Calculated properties

Within rev-vdW-DF2 with spin-orbit coupling, a 4-layer stack of H-MoTe2 in AbA BcB AbA BcB stacking (sites lettered from the bottom, anions in capitals, doped by two symmetric gates, carriers at 300 K, atoms held fixed) (remark: not checked against measurements) is found to have a share of the doped holes in layer 3 from the bottom at p_2D = 1×10¹³ cm⁻² of 0.10, a share of the doped holes in layer 4 from the bottom at p_2D = 1×10¹³ cm⁻² of 0.39, a share of the doped holes in layer 1 from the bottom at p_2D = 0.3×10¹³ cm⁻² of 0.09, a share of the doped holes in layer 2 from the bottom at p_2D = 0.3×10¹³ cm⁻² of 0.42, a share of the doped holes in layer 3 from the bottom at p_2D = 0.3×10¹³ cm⁻² of 0.11 and a share of the doped holes in layer 4 from the bottom at p_2D = 0.3×10¹³ cm⁻² of 0.38.
4L MoS2 (AbA/BcB/CaC/AbA) (sites lettered from the bottom, anions in capitals, doped by two symmetric gates, carriers at 300 K, atoms held fixed) was studied in LDA (remark: not checked against measurements), where its share of the doped holes in layer 3 from the bottom at p_2D = 1×10¹³ cm⁻² equals 0.48, its share of the doped holes in layer 4 from the bottom at p_2D = 1×10¹³ cm⁻² equals 0.22, its share of the doped holes in layer 1 from the bottom at p_2D = 0.3×10¹³ cm⁻² equals 0.03, its share of the doped holes in layer 2 from the bottom at p_2D = 0.3×10¹³ cm⁻² equals 0.24, its share of the doped holes in layer 3 from the bottom at p_2D = 0.3×10¹³ cm⁻² equals 0.50 and its share of the doped holes in layer 4 from the bottom at p_2D = 0.3×10¹³ cm⁻² equals 0.23.
a 4-layer stack of BN in Ab Bc Ab Bc stacking (sites lettered from the bottom, anions in capitals, doped by two symmetric gates, carriers at 300 K, atoms held fixed) was studied in rev-vdW-DF2 with spin-orbit coupling (remark: not checked against measurements), where its share of the doped holes in layer 3 from the bottom at p_2D = 1×10¹³ cm⁻² equals 0.30, its share of the doped holes in layer 4 from the bottom at p_2D = 1×10¹³ cm⁻² equals 0.15, its share of the doped holes in layer 1 from the bottom at p_2D = 0.3×10¹³ cm⁻² equals 0.55, its share of the doped holes in layer 2 from the bottom at p_2D = 0.3×10¹³ cm⁻² equals 0.07, its share of the doped holes in layer 3 from the bottom at p_2D = 0.3×10¹³ cm⁻² equals 0.31 and its share of the doped holes in layer 4 from the bottom at p_2D = 0.3×10¹³ cm⁻² equals 0.07.
a 4-layer stack of WS2 in AbA BcB CaC AbA stacking (sites lettered from the bottom, anions in capitals, doped by two symmetric gates, carriers at 300 K, atoms held fixed) was studied in LDA (remark: not checked against measurements), where its share of the doped holes in layer 3 from the bottom at p_2D = 1×10¹³ cm⁻² equals 0.47, its share of the doped holes in layer 4 from the bottom at p_2D = 1×10¹³ cm⁻² equals 0.21, its share of the doped holes in layer 1 from the bottom at p_2D = 0.3×10¹³ cm⁻² equals 0.04, its share of the doped holes in layer 2 from the bottom at p_2D = 0.3×10¹³ cm⁻² equals 0.26, its share of the doped holes in layer 3 from the bottom at p_2D = 0.3×10¹³ cm⁻² equals 0.49 and its share of the doped holes in layer 4 from the bottom at p_2D = 0.3×10¹³ cm⁻² equals 0.21.
a 4-layer stack of InSe in AbbA BccB CaaC AbbA stacking (sites lettered from the bottom, anions in capitals, doped by two symmetric gates, carriers at 300 K, atoms held fixed) was studied in rev-vdW-DF2 with spin-orbit coupling (remark: not checked against measurements), where its share of the doped holes in layer 3 from the bottom at p_2D = 1×10¹³ cm⁻² equals 0.33, its share of the doped holes in layer 4 from the bottom at p_2D = 1×10¹³ cm⁻² equals 0.18, its share of the doped holes in layer 1 from the bottom at p_2D = 0.3×10¹³ cm⁻² equals 0.16, its share of the doped holes in layer 2 from the bottom at p_2D = 0.3×10¹³ cm⁻² equals 0.33, its share of the doped holes in layer 3 from the bottom at p_2D = 0.3×10¹³ cm⁻² equals 0.34 and its share of the doped holes in layer 4 from the bottom at p_2D = 0.3×10¹³ cm⁻² equals 0.17.